formula, system, method, remark, result
N2 on TiN(111) capped by 1 ML O in the N lattice sites of the next layer, "molecular adsorbate, areal density 1.08 nm⁻²", r2SCAN+rVV10, an idealized termination, adsorbate net charge from Bader analysis 0.00 e; adsorption-induced work function change -0.01 eV
Mo(NMe2)4 adsorbed on amorphous SiO2 with 2.1 OSiMe3 and 2.1 OH per nm², "coverage 0.69 per nm², intact", r2SCAN+rVV10, "one small patch, and a learned potential made the glass; the surface is metastable, as it has a lower form", adsorbate net charge from Bader analysis 0.02 e; adsorption-induced vacuum level shift 0.03 eV
Al(NMe2)3 adsorbed on bare anatase TiO2(101), "coverage 0.86 per nm², intact", r2SCAN+rVV10, "the gap nearly closes, so it's sensitive to the cell and method; at best metastable, as a reacted form is lower in r2SCAN+rVV10", adsorbate net charge from Bader analysis 0.60 e; adsorption-induced vacuum level shift -0.63 eV
CH3CH2OH adsorbed on Ru(0001) precovered with 1.9 (EtCp) per nm², 1.59 nm² cell, rev-vdW-DF2, -, "q_ads (Bader) -0.05 e; work function change upon adsorption, ΔΦ -0.25 eV; top harmonic vibrational frequency of the adsorbed species 3221 cm^-1"
SiHF adsorbed on Ni/Si-terminated NiSi(111), -, rev-vdW-DF2, -, q_ads (Bader) 0.00 e; adsorption-induced work function change at a coverage of one adsorbate per 1.16 nm² 0.21 eV; top harmonic vibrational frequency of the adsorbed species 2092 cm^-1
"SiMe3Cl adsorbed on a free monolayer of MoS2, with one top S in 16 missing", "molecular adsorbate, areal density 0.72 nm⁻²", r2SCAN+rVV10, -, adsorbate net charge from Bader analysis 0.00 e; adsorption-induced vacuum level shift -0.44 eV
"SiCl2SiCl3 adsorbed on the N-precovered (7.3 nm⁻²), Si-terminated (112) surface of tetragonal MoSi2", supercell area of 1.24 nm², rev-vdW-DF2, the surface itself rearranges; the layer has a lower arrangement that the search missed; may include a further rebuilding of the surface, "q_ads (Bader) -0.19 e; work function change upon adsorption, ΔΦ 0.26 eV; top harmonic vibrational frequency of the adsorbed species 571 cm^-1"
"SiC adsorption on Ni-terminated δ-Ni2Si(100), axes ordered b < a < c", -, rev-vdW-DF2, the surface itself rearranges, q_ads (Bader) -0.67 e; adsorption-induced work function change at a coverage of one adsorbate per 1.05 nm² 0.05 eV; top harmonic vibrational frequency of the adsorbed species 625 cm^-1
B2H6 on Si(100)-(2×1) with each dimer atom capped by a single Cl, "molecular adsorbate, areal density 0.85 nm⁻²", r2SCAN+rVV10, -, adsorbate net charge from Bader analysis 0.00 e; adsorption-induced vacuum level shift -0.02 eV
Cp adsorbed on Ni(111), -, rev-vdW-DF2, -, q_ads (Bader) -0.29 e; adsorption-induced work function change at a coverage of one adsorbate per 0.85 nm² -1.01 eV; top harmonic vibrational frequency of the adsorbed species 3091 cm^-1
SiH2CH2CHCH2 adsorbed on Si-terminated PtSi(011) (axes b < a < c), -, rev-vdW-DF2, -, q_ads (Bader) -0.82 e; adsorption-induced work function change at a coverage of one adsorbate per 1.58 nm² -0.38 eV; top harmonic vibrational frequency of the adsorbed species 2979 cm^-1
"AlMe2(OiPr) adsorbed on fluorinated α-Al2O3(0001), with 15.3 bridging F per nm²", "molecular adsorbate, areal density 0.73 nm⁻²", r2SCAN+rVV10, -, adsorbate net charge from Bader analysis 0.04 e; adsorption-induced vacuum level shift 0.05 eV
CCHCHC on Al-terminated γ-TiAl(110), -, rev-vdW-DF2, -, q_ads (Bader) -3.61 e; adsorption-induced work function change at a coverage of one adsorbate per 1.37 nm² -0.18 eV; top harmonic vibrational frequency of the adsorbed species 3002 cm^-1
BH3 adsorbed on Mo(110) with an Cl precoverage of 8.9 nm⁻², supercell area of 1.12 nm², rev-vdW-DF2, "the layer rearranges into a higher form than its reference, and a lower one may exist", "q_ads (Bader) -0.65 e; work function change upon adsorption, ΔΦ -0.04 eV; top harmonic vibrational frequency of the adsorbed species 2481 cm^-1"
"surface-bound CH2C(CH)CH2 on (001)-oriented, Mo/N-terminated beta-phase Mo2N", -, rev-vdW-DF2, the program warned about an electronic state, q_ads (Bader) -1.14 e; adsorption-induced work function change at a coverage of one adsorbate per 1.08 nm² -0.01 eV; top harmonic vibrational frequency of the adsorbed species 3083 cm^-1
CH3C(CH)CH2 adsorbed on Al/Sc-terminated Al3Sc(111), -, rev-vdW-DF2, -, q_ads (Bader) -1.59 e; adsorption-induced work function change at a coverage of one adsorbate per 1.16 nm² -0.45 eV; top harmonic vibrational frequency of the adsorbed species 3019 cm^-1